Simulation summary

Compound  Symmetry  Case  Method  Result
SrRuGa  P4/nmm  (101) surface, 7.5 Å film  r²SCAN  mean distance to the nearest neighbour 2.619 Å; distance between the film's outermost nuclei 6.600 Å; shortest distance between two atoms 2.436 Å
Ag₅Cu₃  P4mm, tetragonal  Fe dopant on a Cu site (Fe_Cu) (site 1 of 3), 1 of 12 replaced  r²SCAN  substitution energy 0.80 eV
Ca₂IrO₄  Cmmm, orthorhombic  -  GGA-PBEsol  density of states within about 0.4 eV of the Fermi level 0.410 states/eV per atom; shear modulus (Hill average) 56.46 GPa; Young's modulus (Hill average) 144.2 GPa; Poisson's ratio (Hill average) 0.277; longitudinal speed of sound in a polycrystal 5.679 km/s; transverse speed of sound in a polycrystal 3.155 km/s
Ti4PtZn  P4/mmm  (101) surface, 8.9 Å film  GGA-PBEsol  work function 3.29 eV